Computed values

- β-Si3N4(0001) surface with 6.0 NH2/nm² and 6.0 NH/nm², recoil ejection of Si(NH2) from the surface, T = 0 K, supercell area 1.50 nm², outward normal recoil of the whole Si(NH2) species, with its Si atom 2.27 Å deeper than the topmost atom and 3 Si–N bonds to the surface: r²SCAN mean length of its Si-N bonds to the surface (before the kick) 1.72 Å, Si-N bond length within the group (before the kick) 1.73 Å, mean N-H bond length within the group (before the kick) 1.01 Å, initial net Bader charge of the group 2.31 e, q_Bader of the kicked Si (before the kick) 3.08 e, average QTAIM charge of the N atoms directly bonded to it before the impulse -2.21 e